Computed values

crystal; symmetry; functional; remark; result; measured
monoclinic lithium bichromate; C2/c, #15; DFT (r2SCAN); -; ΔH_f -2.0 eV atom⁻¹; -
cubic Sr₄Ir₆O₁₉; I23, #197; DFT (r2SCAN); -; "rigidity modulus 37 GPa; Young's modulus of elasticity 100 GPa"; -
(001) tetragonal CoSc₅S₄ surface; I4/m, #87; DFT (r2SCAN); on (001), N next to Co and Sc, H to Co; "DFT-r2SCAN reaction barrier for NH₃ dissociation from the adsorbed molecular precursor 0.52 eV; r2SCAN transition-state energy for NH₃ dissociation -0.47 eV"; -
(001) orthorhombic Ca₃Zn₄ surface; Immm, #71; RPBE; -; RPBE E_ads(N₂, molecular) -0.16 eV; -
trigonal Y₇Sc₄AlN₁₂; P3m1, #156; r2SCANh; -; ΔH_f -1.9 eV atom⁻¹; -
rhombohedral KInO₂; R3̄m, #166; r2SCAN+rVV10; -; ΔH_f -1.9 eV atom⁻¹; -
orthorhombic TbIr₂P; Pnma, #62; DFT (r2SCAN); -; "D_calc 14.54 g cm⁻³; formation energy with respect to competing phases 147 meV atom⁻¹; DOS(E_F) 0.69 per eV per atom"; -
(0001) rhombohedral Yb₂Zr₄Nb₄C₉ surface; R3̄m, #166; DFT (r2SCAN); -; E_vac − E_F 3.7 eV; -
(001) monoclinic divanadium pentoxide surface; C2/m, #12; r2SCAN+rVV10; -; "semilocal ionization energy 9.50 eV; EA (semi-local DFT) 7.17 eV"; V2O5 (Pmmn): electron affinity = 6.46 eV
GdCd7Zn8AsTe7Se8; Cm; r2SCAN+rVV10; -; "rigidity modulus 16 GPa; Young's modulus of elasticity 43 GPa"; -
monoclinic TlY₂Cl₇; P2₁/c, #14; r2SCAN+rVV10; -; volume per atom 27 Å3/atom; -
tetragonal MgCdSiS₄; I4̄, #82; G0W0@r2SCAN; -; "minimum direct G0W0 band gap (r2SCAN starting point) 5.00 eV; E_g,dir − E_g (G0W0 on r2SCAN) 0.37 eV"; -
tetragonal Hf₂Hg₄Zn; P4/mmm, #123; DFT (r2SCAN); -; "D_calc 13.89 g cm⁻³; formation energy with respect to competing phases 138 meV atom⁻¹; cohesive energy E_c 2.27 eV atom⁻¹; DOS(E_F) 0.66 per eV per atom"; -
orthorhombic BaLa₉Ge₂S₈; Pmma, #51; DFT (r2SCAN); -; "D_calc 5.43 g cm⁻³; formation energy with respect to competing phases 14 meV atom⁻¹; cohesive energy E_c 5.61 eV atom⁻¹; DOS(E_F) 0.39 per eV per atom"; -
rhombohedral Zr₉C₆As₄; R3̄m, #166; DFT (r2SCAN); -; net magnetization 0.0 μ_B/atom; -
BaCuInS3; Cmcm; r2SCAN+rVV10; -; ΔH_f -1.2 eV atom⁻¹; -